| crystal | system | theory | remark | result |
|---|---|---|---|---|
| alpha-quartz SiO2 | missing Si atom paired with Sn at the Si position, N↑ − N↓ equivalent to 1 μB at q = -1 and 0 μB at q = -2, higher-lying local minimum at q = -2 | DD-r2SCAN | the same atoms are lower as another defect; it has rearranged away from the named sites; one vibration describes it poorly; the carrier changes its orbital on the way; such barriers missed their lab check, and real ones can be far lower | Marcus barrier for electron capture in charge state -1 1.25 eV; non-radiative hole-capture barrier by Marcus theory, starting from charge state -2 1.94 eV |
| heavily doped CdTe (F-43m) with 3.12% substitution of Cd by Li ([Li] = 4.5×10²⁰ cm⁻³) | ordered neutral dopants, r2SCAN+rVV10 lattice parameters of the pristine host, spin-orbit coupling neglected | HSE06 on r2SCAN geometries | not checked against measurements | Fermi level position below the valence band maximum 0.129 eV; CBM position above E_F 1.720 eV |